{"compound": "ZrTe2", "space_group": "P-3m1", "system": "-1% biaxial strain in the (0001) plane", "method": "PBE+D3(BJ)", "εzz (z normal to the (0001) plane) [%]": 0.477}